Simulation summary

When AgAlCOCl4 in P-1, #2 is calculated with r2SCAN+D3(BJ), the E_form is -1.23 eV per atom.